First-principles data

Compound, Symmetry, Functional, Mean atomic volume [Å³ per atom]
tetragonal ordered Ta0.5Nb0.5Te4, #89, PET-OMAD-S (machine-learned potential), 28.8